Simulation summary

compound  space group  case  method  remark  specific surface energy [J m⁻²]
trigonal Ag₂F(101̄0) surface  P3̄m1  film 7.5 angstroms in thickness  MS2  doubtful: it includes the strain energy of another functional's geometry  0.79